First-principles data

Sn substituting for Al at the Σ5 (310)[001] symmetric tilt grain boundary in θ-CuAl2, 1.1 solute atoms per nm² / r²SCAN + Landauer transport (remark: this method missed its lab check on pure metals' clean boundaries; may include another fault beside the boundary; may not be converged) / RA_doped − RA_clean 0.024 fΩ m² / areal resistance 0.526 fΩ m² / R̄ 32.8 % / area-normalized Landauer conductance 0.6229 ×10¹⁵ S/m²
amorphous In-Ga-Zn oxide (In:Ga:Zn = 2:1:2), O atom (bonded to 2 In and 2 Zn at 1.96 to 2.20 Å), defect-free, quenched sample 5 / r²SCAN with semicore states (remark: such values missed their lab check; a learned potential made the glass) / ¹⁷O NMR quadrupolar coupling parameter C_Q -2.32 MHz
pristine Ta(110), ordered monolayer of C6H6O (R-OH → RO* + ½ H2, R = phenyl), grafting density 3.72 molecules/nm², 2 per simulation cell / rev-vdW-DF2 (remark: this kind of calculation missed its lab check; such changes were mostly too negative; a ring has leant over, and binds through its carbons) / Φ_coated − Φ_uncoated -1.87 eV
Pt(cyclo[CCHCHCHCH])(CH3)3 on Pt(111) / rev-vdW-DF2 (remark: this method missed its lab check; an adsorbate's ring lies on the surface, and has nearly left its metal; a pose with a barely broken bond is lower; some starts fell apart, so it may be short-lived) / formation energy E_f with respect to solid platinum and gaseous CH4 and H2 6.90 eV
(110) twin boundary in MnP-type NiSi with interstitial F, most stable interstitial site that displaces no host atom, one solute atom per 0.68 nm² / r2SCAN (remark: not checked against measurements) / solute segregation energy from a bulk interstitial position in NiSi (negative for binding) -0.74 eV
α-Ga2O3 (space group R-3c), Se on O's site / r²SCAN with HSE06 band edges (remark: such peaks were too low in GaN) / luminescence peak if a centre of charge +1 captures an electron radiatively 1.79 eV
α-cristobalite SiO2(101) with 4.9 single silanols per nm², band of the Si-O stretch of O bonded to Hf and Si (mixed with the Hf-O stretch of O bonded to Hf and Si; motion of the slab's own bonds; one mode per cell) at the reacting site after the step O-HfCl3* + glycol → O-HfCl2(OCH2CH2OH)* + HCl (earlier: HfCl4 binds at O-H and loses Cl as HCl), 1.6 nm² cell / r²SCAN+rVV10 (remark: not checked against measurements; the product may have lower forms) / IR intensity per cell with the field normal to the surface 290 km/mol
zinc-blende gallium monoarsenide, substitutional titanium on the gallium site, charge -1, spin 1, about Td symmetry, nucleus: As with 4 Ga at 2.44 to 2.45 Å, 6.21 Å from the atom with the most spin, mean of 12 alike / HSE06 / eQV_zz/h at the ⁷⁵As nucleus -10.2 MHz / asymmetry of the EFG tensor 0.19 / spin density integrated over the atom's Voronoi cell 0.002 electrons
Ge(111), with one H on each top Ge atom, band of the bend of GeH bonded to three Ge (10 modes per cell) at the reacting site before the step Ge-H* + Hf(NMe2)4 → Ge-Hf(NMe2)3* + HNMe2, 1.2 nm² cell / PBEsol (remark: not checked against measurements) / IR intensity per cell with the field normal to the surface 0.0 km/mol
bare monoclinic HfO2(-111), one impact of a neutral 50 eV Ar atom, incident at 30° from the normal, on a line that passes 0.55 Å from Hf 1.2 Å below the top and 1.68 Å from O 0.6 Å below the top, slab at 0 K, depths below the host's highest atom, negative above it / r²SCAN molecular dynamics (remark: one trajectory, not a mean) / net potential-energy increase ΔE_p after 0.8 fs -0.03 eV / net potential-energy increase ΔE_p after 5 fs -0.04 eV / net potential-energy increase ΔE_p after 9.2 fs 0.07 eV / net potential-energy increase ΔE_p after 13.4 fs 0.94 eV / net potential-energy increase ΔE_p after 17.7 fs 8.30 eV / net potential-energy increase ΔE_p after 22.9 fs 37.02 eV
4H-SiC(11-20) with an overlayer of SiO2, C atom (bonded to 1 C at 1.57 Å and 3 Si at 1.91 to 1.96 Å; 1.7 Å from the defect's centre; 5.2 Å into the 4H-SiC from the interface) at a Si vacancy (charge +1; spin moment 1 μB; 5.3 Å into the 4H-SiC from the interface) in a stack / PBEsol ΔSCF on HSE06 geometries (remark: atoms' shifts narrowly missed their lab check; one small model of the interface; atoms move off their sites) / initial-state contribution to the C 1s core-level shift relative to the mean line position inside defect-free 4H-SiC 1.09 eV / screening term in ΔE_B(C 1s), with the mean line inside the defect-free 4H-SiC taken as zero -0.07 eV
the second intermediate in the aqueous cleavage of the Si-N bond of SiF3-NHSiH3 (a cluster model of silicon nitride) by HF, 1 further explicit water, etchant at 1 mol/L, associative path; at this point: adduct / B3LYP-D4/C-PCM / Si–N_LG distance (LG: leaving group) 1.928 Å
acetylacetone (enol) adsorbed on bare monoclinic ZrO2(001), coverage 0.93 per nm², intact / RPBE-D3//r²SCAN+rVV10 (remark: the surface is metastable, as it has a lower form; at best metastable, as a reacted form is lower in r2SCAN+rVV10; a bond of the surface opens) / adsorption energy, defined as E(adsorbate/surface) − E(surface) − E(free adsorbate) -1.78 eV
O_i near the a-HfO2/a-InGa3Zn2O8 interface, distance to interface 2 = 4.1 Å, in a-HfO2, local coordination 2 Hf + 1 O at q = 0, 5 Hf at q = -2 / HSE06 (remark: one site in one model; shallow levels aren't counted; its depth differs with its charge) / stable charge state at the a-InGa3Zn2O8 VBM 0.00 e / charge state of lowest formation energy at the conduction band minimum of amorphous InGa3Zn2O8 -2 e
α-Al2O3 (space group R-3c), interstitial Au, charge 0, spin 1/2, about C1 symmetry, nucleus: O with 4 Al at 1.84 to 2.10 Å, 2.68 Å from the atom with the most spin / r²SCAN on HSE06 geometries (remark: this charge is never the stable one) / ¹⁷O quadrupole coupling constant 2.06 MHz / spin density integrated over the atom's Voronoi cell 0.029 electrons
water attack on the Si-O bond of Si(CH2SiH3)(OH)2-OSiH3 that cleaves it with H3PO4 assistance, in aqueous solution (cluster model of a low-k dielectric or silane monolayer), 1 M etchant, 3 more waters treated explicitly, associative channel, distinct from the lowest-lying path found / r²SCAN-D4/SMD//B3LYP-D4 (remark: this method missed its lab check) / largest free energy barrier at 25 °C measured from the reactants or any preceding minimum 85.3 kJ/mol